Simulation summary

Crystal & Symmetry & Theory & Remark & Bulk/shear modulus ratio & Longitudinal elastic wave velocity (vl) [km/s] & Sound velocity vT (shear mode) [km/s] & Mean acoustic wave velocity [km/s] & Debye temperature [K] & Lower limit of lattice thermal conductivity [W/m-K] \\
\hline
Cr3CN & Cmcm & r2SCAN & metallic, and in good metals electrons carry most of the heat & 1.60 & 7.21 & 4.21 & 4.67 & 656 & 1.9 \\
C24H32CuN4O6 & P-1 & r2SCAN+rVV10 & - & 2.67 & 3.95 & 1.98 & 2.22 & 320 & 1.0 \\
Al3O4F & Cc & r2SCAN & - & 1.65 & 9.84 & 5.70 & 6.32 & 907 & 2.7 \\
SnGe4Se5 & C2/m & r2SCAN & - & 1.34 & 4.42 & 2.71 & 2.99 & 312 & 0.67 \\
Ca2NiRhN2 & Pmmm & r2SCAN & metallic, and in good metals electrons carry most of the heat & 2.05 & 6.32 & 3.43 & 3.83 & 458 & 1.2 \\
Cu3MgCr4O12 & Im-3 & r2SCAN+U & metallic, and in good metals electrons carry most of the heat & 2.09 & 8.25 & 4.46 & 4.98 & 704 & 2.2 \\
Fe6Ge2Si & P-62m & r2SCAN & metallic, and in good metals electrons carry most of the heat & 2.58 & 5.86 & 2.96 & 3.32 & 430 & 1.2 \\
NbAuGa2 & P4/mmm & r2SCAN & metallic, and in good metals electrons carry most of the heat & 2.74 & 4.54 & 2.25 & 2.53 & 297 & 0.78 \\